DFT results

PdTl₂Br₂Cl₄ (space group No. 139), (100) surface, 10.4 Å thick; DFT-HSE06; conduction band minimum below the vacuum level: 5.77 eV
LaTl₅Te₄ (space group No. 12), (010) surface, 6.9 Å thick; DFT-HSE06; conduction band minimum below the vacuum level: 3.34 eV
Ca₂Au₂AsSb (space group No. 156), (11-20) surface, 6.8 Å thick; DFT-r2SCAN; conduction band minimum below the vacuum level: 3.30 eV
ordered AlP₀.₆As₀.₄, (010)-oriented film, approx. thickness: 8 Å, orientation: {110} (parent cubic basis), substitution: Sb for outermost As; DFT-r2SCAN; conduction band minimum below the vacuum level: 4.20 eV
HPbOI, freestanding sheet; r2SCAN+rVV10; conduction band minimum below the vacuum level: 2.94 eV
MgHg₂ZnS₄ (space group No. 160), (11-20) surface, 10.1 Å thick; HISS; conduction band minimum below the vacuum level: 4.02 eV
CsAcS₂ (space group No. 166), (11-20) surface, 6.6 Å thick; HLE17; conduction band minimum below the vacuum level: 2.05 eV
SrHOBr (space group P63mc), (11-20) surface, 10.4 Å film; WC; conduction band minimum below the vacuum level: 1.87 eV